formula	case	functional	remark	log10 relative uptake rate (H-terminated Si vs. SiO2, 150 °C, lower limit)	log10 relative uptake rate (H-terminated Si vs. SiO2, 250 °C, lower limit)	log10 relative uptake rate (H-terminated Si vs. SiO2, 350 °C, lower limit)	upper limit of log10 selectivity (ratio of uptake rates) for H-terminated Si over SiO2 at 150 °C	upper limit of log10 selectivity (ratio of uptake rates) for H-terminated Si over SiO2 at 250 °C	upper limit of log10 selectivity (ratio of uptake rates) for H-terminated Si over SiO2 at 350 °C
2×1 reconstruction of Si(100) saturated with one H per dimer atom, compared against amorphous SiO2 carrying 4.1 OH per nm²	initial uptake of tricarbonyl(1,3-cyclohexadiene)ruthenium with no inhibitor, precursor at 10 Pa	transition-state theory on HSE06-D3(BJ)//r²SCAN+rVV10 (no better than guessing on published processes)	r2SCAN+rVV10 missed its lab check on sticking probabilities; first steps on ideal surfaces, not a film's selectivity; one patch of a glass that a learned potential made; the limits are for a further step that takes 1 s or no time; the slab has a lower form; this approach missed its lab check on selectivity; uptake on SiO2 may be too low	-8.8	-9.1	-7.7	0.5	1.7	1.5